Al3BN2P2 in P-4m2; LDA; volume: 12.6 Å3/atom
cuprite (Cu2O), P = 10 GPa; PBEsol (remark: without LO-TO splitting); highest phonon wavenumber at q = 0 (without LO–TO splitting): 728 1/cm; vs experiment: Cu2O (Pn-3m) at ambient pressure: highest zone-centre phonon 79 meV, or 637 cm⁻¹ (Γ4- (Γ15-) mode)